[r2SCAN+rVV10] Am2Cl8Cs3 (No. 2): net magnetization = 1.00 μB/atom
[r2SCAN] BaCu2F8 (No. 2): net magnetization = 0.36 μB/atom